Task: estimate the r2SCAN meta-GGA result for Ti3Ru2O11 in P-1.
Answer: calculated density 5.05 g/cm3 and atomisation energy per atom 5.88 eV atom⁻¹

Q: What does r2SCAN+rVV10 give for Mg6Li8Rb5H8F17 in Cmmm?
A: The calculated density is 3.23 g/cm3, the decomposition energy ΔEd (compound minus competing phases) is 21 meV/atom and the atomisation energy per atom is 3.87 eV atom⁻¹.

Task: estimate the r2SCAN meta-GGA result for TiNb2Cu in P4/nmm.
Answer: enthalpy of formation -0.04 eV atom⁻¹

Q: What does r2SCAN meta-GGA give for PdBa4Sb2 in I-42d?
A: The calculated density is 5.40 g/cm3, the decomposition energy ΔEd (compound minus competing phases) is 42 meV/atom and the atomisation energy per atom is 3.54 eV atom⁻¹.

Task: estimate the r2SCAN meta-GGA result for ScY2H3O3 in Imm2.
Answer: enthalpy of formation -2.45 eV atom⁻¹

Task: estimate the r2SCAN meta-GGA result for a (12-32) slab of Sc4Y3CaTe8 in R-3m.
Answer: surface formation energy 0.60 J m⁻²

Q: What does DD-r2SCANH give for rhombohedral boron nitride?
A: The DD-r2SCANH minimum direct gap minus fundamental gap is 0.67 eV.

Task: estimate the r2SCAN meta-GGA result for NiDyB4 in Pbam.
Answer: calculated density 7.64 g/cm3, decomposition energy ΔEd (compound minus competing phases) 60 meV/atom and D(EF) 0.29 per eV per atom